Simulation summary

freestanding Hf₀.₅Zr₀.₅O₂ membrane with (101) faces and 6 cation layers, derived from the polar oIII polymorph (Pca2_1), spontaneous polarization along c, Hf/Zr/Hf/Zr plane sequence, 1 OH⁻/37 Å² added to the + face, 1 H⁺/37 Å² to the − face / r2SCAN+rVV10 (remark: not checked against measurements) / cation sublattice layer spacing L1–L2 (L1 at the positive face of the polarization P): 1.640 Å / cation sublattice layer spacing L2–L3 (L1 at the positive face of the polarization P): 1.855 Å / cation sublattice layer spacing L3–L4 (L1 at the positive face of the polarization P): 1.799 Å / cation sublattice layer spacing L4–L5 (L1 at the positive face of the polarization P): 1.903 Å / cation sublattice layer spacing L5–L6 (L1 at the positive face of the polarization P): 1.624 Å
freestanding HfO₂ membrane with (101) faces and 4 cation layers, derived from the polar oIII polymorph (Pca2_1), polar axis [001], adsorbed species: OH⁻ (positive face) and H⁺ (negative face), 1 each per 36 Å² / r2SCAN+rVV10 (remark: not checked against measurements) / cation sublattice layer spacing L1–L2 (L1 at the positive face of the polarization P): 1.596 Å / cation sublattice layer spacing L2–L3 (L1 at the positive face of the polarization P): 1.946 Å / cation sublattice layer spacing L3–L4 (L1 at the positive face of the polarization P): 1.584 Å
freestanding ZrO₂ membrane with (011) faces and 8 cation layers, derived from the polar oIII polymorph (Pca2_1), polar axis [001], HCl-covered surfaces (3 HCl/38 Å² each) / r2SCAN+rVV10 (remark: not checked against measurements; it may have no barrier to the lower form; only metastable) / cation sublattice layer spacing L1–L2 (L1 at the positive face of the polarization P): 1.629 Å / cation sublattice layer spacing L2–L3 (L1 at the positive face of the polarization P): 1.870 Å / cation sublattice layer spacing L3–L4 (L1 at the positive face of the polarization P): 1.791 Å / cation sublattice layer spacing L4–L5 (L1 at the positive face of the polarization P): 1.836 Å / cation sublattice layer spacing L5–L6 (L1 at the positive face of the polarization P): 1.767 Å / cation sublattice layer spacing L6–L7 (L1 at the positive face of the polarization P): 1.920 Å
free-standing wurtzite (P6_3mc) AlN(0001) slab with 2 cation layers, bare, faces named by its polarization as cut / r2SCAN+rVV10 (remark: not checked against measurements; the film left that phase as it relaxed, and what it became depends on the search) / cation sublattice layer spacing L1–L2 (L1 at the positive face of the polarization P): 2.041 Å
C2/m β-Ga₂O₃ as a free-standing (2̄01) film of 6 cation layers, 2 H₂O adsorbed per side per 45 Å², (2×1) surface unit cell, indices of the 12.2 × 3.0 × 5.8 Å bulk cell / r2SCAN+rVV10 (remark: not checked against measurements) / cation interlayer distance d_1,2, counted from the surface and averaged over the two sides of the slab: 1.893 Å / cation interlayer distance d_2,3, counted from the surface and averaged over the two sides of the slab: 2.841 Å / cation interlayer distance d_3,4, counted from the surface and averaged over the two sides of the slab: 1.845 Å
a free-standing (001) film of 5 cation layers cut from brookite (Pbca) TiO2, indexed on a 9.2 × 5.4 × 5.1 Å cell, bare / r2SCAN+rVV10 (remark: not checked against measurements) / cation interlayer distance d_1,2, counted from the surface and averaged over the two sides of the slab: 2.795 Å / cation interlayer distance d_2,3, counted from the surface and averaged over the two sides of the slab: 2.551 Å
a free-standing (100) film of 6 cation layers cut from body-centred tetragonal (P42/mnm) GaN, indexed on a 5.5 × 5.5 × 3.2 Å cell, 2×1 cell, with 2 H2O taken up on each face per 35 Å² cell / r2SCAN+rVV10 (remark: not checked against measurements) / cation interlayer distance d_1,2, counted from the surface and averaged over the two sides of the slab: 2.721 Å / cation interlayer distance d_2,3, counted from the surface and averaged over the two sides of the slab: 2.729 Å / cation interlayer distance d_3,4, counted from the surface and averaged over the two sides of the slab: 2.730 Å